DFT results

PET-OMAD-S (machine-learned potential) predicts that the (11-20) surface of CuGePSe (R3m) (5.8 Å film) has an E_surf of 0.61 J/m^2.
DFT (PBEsol) gives a (0001)-oriented surface of Zr3N2 (No. 167) (film 7.8 angstroms in thickness) an E_surf of 2.63 J/m^2.